First-principles data

compound	symmetry	case	method	remark	work function [eV]	measured
yttrium monochloride (YCl)	R-3m, rhombohedral	free-standing 2D crystal, 2-layer slab	PBE+D3(BJ)	-	4.76	-
PtCu$_4$	R-3m, rhombohedral	(10-11) surface plane, 9.1 Å slab	GGA-PBEsol	-	4.86	-
TaNiB$_2$	Pnma, orthorhombic	(001) surface plane, 8.1 Å slab	r²SCAN	-	4.87	-
ordered Sn$_{0.5}$Ge$_{0.5}$Se$_2$	P2/m, monoclinic	free-standing 2D crystal, 2-layer slab	DFT-LDA	doubtful	5.91	-
Cd	I4/mmm	(001) surface, 13.1 Å film	GGA-PBEsol	-	3.88	Cd (hexagonal close packed, P63/mmc): work function 4.22 eV
FePtSi$_4$	R-3m, rhombohedral	(11-20) surface plane, 7.6 Å slab	DFT-LDA	doubtful	5.04	-
CaBe$_2$Ge$_2$	P4/nmm, tetragonal	(100) surface plane, 4.0 Å slab	GGA-PBE	-	3.79	-
GePb$_2$	I-4m2, tetragonal	(100) surface plane, 7.0 Å slab	PW91	-	3.92	-
ruthenium metal (Ru)	-	film, in (0001) orientation,, about 13 Å thick, with palladium in place of the outermost ruthenium	GGA-PBEsol	-	5.12	-
Zr$_3$Ta$_2$C$_5$	R-3m, rhombohedral	(100) surface plane, 8.4 Å slab	GGA-PBE	-	4.59	-
CrSi2	P6422	(0001) surface, 12.7 Å film	GGA-PBE	doubtful	4.22	CrSi2 (P6222): work function 3.78 eV
ordered Hf$_{0.5}$Ti$_{0.5}$Si$_2$	Amm2, orthorhombic	(010) surface plane, 5.4 Å slab	GGA-PBEsol	-	4.53	-
MoGeSi	I4mm, tetragonal	(110) surface plane, 6.9 Å slab	GGA-PBEsol	-	4.29	-
silver(I,III) oxide (AgO)	P4$_2$/mmc, tetragonal	(101) surface plane, 11.1 Å slab	GGA-PBE	-	5.38	-
NaPtInPb	F-43m, cubic	(110) surface plane, 9.7 Å slab	DFT-LDA	-	3.28	-
WC-type molybdenum monocarbide	-	(11-20) surface plane, 7.3 Å slab	GGA-PBE	-	4.24	MoC (phase not stated): work function 3.8 eV